Calculations on F-substituted SrO-terminated tetragonal SrTiO3(001), initially bare, with 2.5 O per nm² each swapped for 2 F (1.21 nm² cell) with r2SCAN+rVV10 yield a modification-induced vacuum level shift, measured against the potential deep inside the slab of 1.90 eV. Calculations on the complex formed by an oxygen atom occupying a nitrogen lattice site and a carbon atom occupying a boron lattice site in zinc-blende BN (charge -1, spin 1/2, about Cs symmetry, nucleus: B with 4 N at 1.55 to 1.61 Å, 2.6 Å from the atom with the most spin, mean of 2 alike) with HSE06 yield a ¹¹B quadrupolar coupling constant C_Q of 0.43 MHz, an EFG asymmetry parameter η of 0.68, a net unpaired spin inside the atomic Voronoi polyhedron of 0.017 electrons, an atomic s spin population ρ_s (PAW sphere) of 0.004 electrons and a p-orbital spin population in the atom's PAW sphere of 0.011 electrons. Calculations on an F atom (in F5W; bonded to W) of the adsorbed product of the step WF6 → WF5* + F* on Co(0001) (clean surface) (coverage 1.19 per nm²) with PBEsol ΔSCF on r2SCAN+rVV10 geometries (remark: not checked against measurements; the product may have lower forms) yield a F 1s BE shift (after adding the work function of the surface without adsorbates, reference: F attached to W in WF6 vapor) of -3.85 eV. With a collision-limit estimate on ωB97M(2)//PBE0-D3(BJ), we obtain for the gas-phase reaction Pt(PF3)4 → Pt(PF3)3 + PF3 (remark: not checked against measurements) a log10 of the upper-bound first-order rate constant (s⁻¹) in the high-pressure limit at 200 °C of 6.9, a log10 of the upper-bound first-order rate constant (s⁻¹) in the high-pressure limit at 300 °C of 9.3 and a log10 of the upper-bound first-order rate constant (s⁻¹) in the high-pressure limit at 400 °C of 11.0.